clean Co(0001), C atom (in C6H6N; bonded to H and 2 C, and to 2 Co of the surface) of the adsorbed product of the step aniline → NHPh* + H* (aniline dissociates at a bond to H), coverage 1.19 per nm²
functional: r2SCAN ΔSCF on r2SCAN+rVV10 geometries
remark: its lab check passed, but had no case like this; the product may have lower forms
C 1s core-electron binding energy (CEBE) from E_F on a scale anchored to one measured line: 284.70 eV

the Σ3 (111)[1-10] symmetric tilt grain boundary in bcc Nb
functional: DFT-r2SCAN
remark: a lower structure of the clean boundary exists
d_min(Nb-Nb): 2.49 Å

Si vacancy near the heterointerface of Si0.75Ge0.25 coherently grown on Si(001), 3.4 Å into the Si0.75Ge0.25 from interface 1, at a site bonded to 4 Si
functional: DFT-HSE06
remark: one site in one model; a metastable level; a nearby site is lower; a lower state of another sort isn't counted; this method missed its lab check
(-1/-2) charge transition level above the Si VBM: 0.42 eV
trap depth below the Si conduction band, -1/-2 transition: 0.71 eV

amorphous Si3N4 film surface with NH2 and NH site densities of 4.3 and 4.3 nm⁻², respectively, reaction [CH2O3S]H* + RuO4 → [CH2O3S]ORuO2(OH)* at a full inhibitor layer of methanesulfonic acid (bound by MeSO3H + NH2* → CH3SO3* + NH3; 3.4 per nm²), 1.16 nm² cell, gas at 10 Pa
functional: transition-state theory on rev-vdW-DF2//r2SCAN+rVV10
remark: not checked against measurements; an unconfirmed saddle; its edge-sharing tetrahedra may be unusually reactive; one patch of a glass that a learned potential made; the slab has a lower form; with estimated vibrations
log10 of the site-normalised net rate (s⁻¹) at 150 °C, parallel reactions not considered: -14.5
log10 of the site-normalised net rate (s⁻¹) at 250 °C, parallel reactions not considered: -11.8
log10 of the site-normalised net rate (s⁻¹) at 350 °C, parallel reactions not considered: -9.9

SiO2 (amorphous, surface OH: 4.1 nm⁻²), band of the C-C stretch of CH bonded to two C (mixed with the bend of CH bonded to two C; the highest in wavenumber of 4 such; 2 modes per cell) at the reacting site after the step O-H* + SiPh(OMe)3 → O-SiPh(OMe)2* + MeOH, 1.5 nm² cell
functional: DFT-PBEsol
remark: not checked against measurements; one small patch, and a learned potential made the glass; the product may have lower forms
IR intensity per cell from the dynamic dipole normal to the surface: 0.1 km/mol

a 5-atom Co cluster on graphene, lowest flat-lying form
functional: r2SCAN+rVV10
shortest Co-Co internuclear distance in the cluster: 2.33 Å
d_min to surface C: 2.02 Å
total Bader charge of the cluster: 1.29 e
net Hirshfeld spin moment of the cluster: 10.1 Bohr magnetons
metal–support adhesion energy of the whole cluster, with the free cluster held in its adsorbed shape (positive if bound): 0.97 eV

gas-phase dissociation YCl3(NCMe)⁻ → YCl2(NCMe)⁻ (rearranged) + Cl, NCMe: acetonitrile
functional: ωB97M-V//ωB97X-D3(BJ)
remark: not checked against measurements
dissociation energy at 0 K: 2.98 eV

the gas-phase reaction RuCpCl(CO)2 → RuCpCl(CO) + CO
functional: r2SCAN-D4//PBE0-D3(BJ)
remark: this method missed its lab check
bond dissociation energy at 298 K (as an enthalpy): 176.3 kJ mol⁻¹

a-Si2N2O, reaction Si-N + H2 → Si-H + H-N of one molecule with one Si-N bond, at one 1.88 Å bond picked for a low transition state and for a low product, with the attacked Si bonded to 4 N, and the leaving N to 3 Si at angles of 89° and 156° to the bond
functional: r2SCAN+rVV10
remark: barely checked against measurements; a learned potential made the glass; probably about 0.2 eV too low, to judge by coupled cluster on molecules
TS energy (relative to the isolated molecule and bare glass): 1.08 eV
E_a (from the molecule's lowest state next to the bond): 0.55 eV

CuAu-ordered Ga0.5Al0.5As, Ge(As), an ordered alloy, with the pure elements as reservoirs
functional: rev-vdW-DF2 with HSE06 band edges
remark: not checked against measurements
formation energy ΔE_f with the Fermi level at the center of the bandgap: 1.19 eV
favoured charge state with the Fermi energy at the middle of the band gap: -1 e

a-ZrSiO4, reaction Si-O + H2O → Si-OH + H-O of one molecule with one Si-O bond, at one 1.67 Å bond picked for a low transition state, with the attacked Si bonded to 4 O, and the leaving O to 1 Si and 2 Zr at angles of 98° and 105° to the bond
functional: transition-state theory on r2SCAN+rVV10
remark: not checked against measurements; a learned potential made the glass; other bonds change too; may be several orders of magnitude too high; the search is unsure in glasses with a metal; rough, as the saddle's unstable mode wasn't resolved; no tunnelling or back reaction
log10 per-bond rate (s⁻¹, equilibrated with 1 bar of gas, 25 °C): 1.4

interstitial C at the Σ9 (114)[1-10] symmetric tilt grain boundary in bcc Mo, one C atom per 0.21 nm² of boundary, pulled along its normal at 0 K with the lateral lattice held, 36-site bicrystal 4.5 Å across at its narrowest with boundaries 14 Å apart, strain counted from the clean bicrystal's length, tension positive
functional: RPBE
normal stress at 18% strain: 33.8 GPa

cubic SiC (3C, F-43m) with 3.7% of the silicon atoms replaced by bismuth (1.8×10²¹ cm⁻³), periodic array of neutral dopants, at the undoped r2SCAN lattice, no spin-orbit coupling
functional: TASK on r2SCAN geometries
remark: not checked against measurements
impurity potential seen by electrons 0.89 eV from E_C at a crystal momentum transfer of 0.96 Å⁻¹ (rms matrix element × V_cell): 3 eV Å³

Si0.5Ge0.5(100)-(2×1), with one H on each dimer atom, C atom (in CH3; bonded to 3 H, and to Si of the surface) of reacted AlMe3 (split into C2H6Al (on Ge) and CH3 (on Si)), coverage 0.82 per nm²
functional: PBEsol ΔSCF on r2SCAN+rVV10 geometries
remark: its lab check passed, but had no case like this; one random arrangement of the alloy; other products may be lower
C 1s BE (vs. E_vac of the adsorbate-free surface, one-point calibration to experiment): 288.82 eV

Si [Fd-3m], in shear on (111) along [1-10], other stresses relaxed
functional: DFT-r2SCAN
length of the most stretched Si–Si bond at 0% shear strain: 2.356 Å
length of the most stretched Si–Si bond at 1.4% shear strain: 2.356 Å
length of the most stretched Si–Si bond at 3.5% shear strain: 2.357 Å
length of the most stretched Si–Si bond at 7% shear strain: 2.360 Å
length of the most stretched Si–Si bond at 10.5% shear strain: 2.366 Å
length of the most stretched Si–Si bond at 14% shear strain: 2.374 Å

gas-phase dipolar dissociation e⁻ + InI → In⁺ + I⁻ + e⁻
functional: ωB97M-V//ωB97X-D3(BJ)
remark: not checked against measurements
0 K thermochemical threshold energy: 5.95 eV